Calculated properties

ruthenium(VIII) oxide (space group C2/c), 4 GPa / r2SCAN+D3(BJ) / mean atomic volume: 12.6 Å^3/atom
ordered In$_{1.5}$Al$_{0.5}$O$_{3}$ (space group R3) / PBE / average electron effective mass: 0.20 mₑ
VCr$_{2}$Sn (space group Fm$\bar{3}$m) / LDA (remark: doubtful) / frequency of the lowest Γ-point optical mode (negative values denote imaginary frequencies): 190.3 cm^-1
niobium metal (space group Im$\bar{3}$m) / AM05 / electronic DOS in a window of about ±0.2 eV centered on the Fermi energy: 1.520 states/eV per atom / Fermi-surface average of v$_{F}$: 5.582 10⁵ m/s
ZnTiSn (space group P6$_{3}$/mmc) / PET-OMat-S (machine-learned potential) / mean atomic volume: 18.1 Å^3/atom
cubic rubidium hexabromostannate, 1 GPa / HSE06@PBE / calculated E$_{g}$: 2.02 eV
Bi$_{3}$Te$_{2}$S (space group P$\bar{3}$m1) / PBE+D3(BJ) / ΔE$_{f}$: -0.23 eV/atom
ordered Ta$_{0.5}$Nb$_{0.5}$N (space group C2/m) / PBEsol / minimum first-shell distance around N: 2.179 Å / distance from N to its farthest first-shell neighbor: 2.210 Å
Sr2RuSnO6 (space group P4/mmm, tetragonal) / r²SCAN / electronic DOS in a window of about ±0.2 eV centered on the Fermi energy: 0.171 states/eV per atom / spin polarisation of the electronic states near the Fermi level: -90.73 %
pyrophanite (MnTiO3) (space group R-3), -4.5% biaxial strain in the (0001) plane, other dimensions held / PBE+U / maximum atom-resolved spin moment: 4.527 Bohr magnetons [lab value: unstrained MnTiO3 (R-3): ordered moment 4.6 μB (for Mn, neutron diffraction)]
TiTaCV (space group R3m) / LDA / electronic DOS in a window of about ±0.2 eV centered on the Fermi energy: 1.038 states/eV per atom / Fermi-surface average of v$_{F}$: 2.597 10⁵ m/s
Zr$_{2}$TiSnTe$_{8}$ (space group P2/m), +2% [100] uniaxial strain / PBE+D3(BJ) / mean atomic volume: 29.1 Å^3/atom